Computed values

## ScAl7N8 (Cm), platinum incorporated on the scandium sublattice (Pt(Sc)), ordered alloy
DD-RSH-CAM results
distance from the Pt atom to its nearest neighbour, N (charge -3): 2.06 Å
displacement of the Pt atom from the lattice site (charge -3): 0.65 Å

## Al7BN8 (Cm), platinum incorporated on the boron sublattice (Pt(B)), ordered alloy
r²SCAN results
remark: this charge state isn't settled
distance from the Pt atom to its nearest neighbour, N (charge 0): 2.10 Å
displacement of the Pt atom from the lattice site (charge 0): 0.35 Å
distance from the Pt atom to its nearest neighbour, N (charge -1): 2.11 Å
displacement of the Pt atom from the lattice site (charge -1): 0.40 Å